Calculated properties

monoclinic YSc5Ni2Zn4 (space group C2/m)
functional: DFT (PBEsol)
bulk modulus: 89 GPa

monoclinic BaSr2Zn3O6 (space group C2)
functional: rigid-ion Morse (force field)
bulk modulus: 79 GPa

tetragonal MnCoNi2 (space group P4/mmm)
functional: MEAM (force field)
bulk modulus: 182 GPa

monoclinic AlIn4GaP4As2 (space group Cm)
functional: MACE-MPA-0 (machine-learned potential)
bulk modulus: 67 GPa

monoclinic Rh2As2TeSe (space group P2_1)
functional: HSE06 hybrid DFT
bulk modulus: 142 GPa

monoclinic Ti2RhS4 (space group C2/m)
functional: PET-MAD-S 1.6 (machine-learned potential)
bulk modulus: 97 GPa

orthorhombic Ba2Ag4SnGe3 (space group Amm2)
functional: DFT (PBEsol)
bulk modulus: 66 GPa

Cd3Hg2S4Se (space group I-4m2)
functional: Stillinger-Weber (force field)
bulk modulus: 60 GPa

hexagonal La2PdAgGe2 (space group P-6m2)
functional: SevenNet-l3i5 (machine-learned potential)
bulk modulus: 73 GPa

tetragonal Hg5Se2Te3 (space group I-4m2)
functional: Stillinger-Weber (force field)
bulk modulus: 46 GPa

HfTi5Nb2N8 (space group I4/mmm)
functional: PET-OMat-S (machine-learned potential)
bulk modulus: 272 GPa

monoclinic V2W5 (space group C2/m)
functional: MACE-MPA-0 (machine-learned potential)
bulk modulus: 322 GPa

tetragonal Fe7Co5PdNi (space group P4mm)
functional: MACE-MPA-0 (machine-learned potential)
bulk modulus: 188 GPa

chalcopyrite silver aluminum telluride
functional: PET-OMat-S (machine-learned potential)
bulk modulus: 42 GPa

Cu2CdSiS4 (space group I-42m)
functional: DFT (PBEsol)
bulk modulus: 86 GPa

orthorhombic MnV3Cr3Ru (space group Pmmm)
functional: SevenNet-l3i5 (machine-learned potential)
bulk modulus: 220 GPa

cubic Pd3PtSn8 (space group Pm-3m)
functional: PET-MAD-S 1.6 (machine-learned potential)
bulk modulus: 81 GPa

orthorhombic Mg2YAg (space group Imm2)
functional: DFT (PBEsol)
bulk modulus: 56 GPa

monoclinic Hg6TeSSe4 (space group Cm)
functional: DFT (PBEsol)
bulk modulus: 50 GPa

Co2Cu2Ni (space group C2/m)
functional: r2SCAN meta-GGA
bulk modulus: 187 GPa

NbW5Mo4 (space group P4/mmm)
functional: DFT (PBEsol)
bulk modulus: 294 GPa

RuPt2Al4 (space group R-3m)
functional: PET-MAD-S 1.6 (machine-learned potential)
bulk modulus: 155 GPa

trigonal Fe9Al2Ga (space group P-3m1)
functional: DFT (PBEsol)
bulk modulus: 183 GPa

LaPdGaAl (space group R3m)
functional: DFT (PBEsol)
bulk modulus: 86 GPa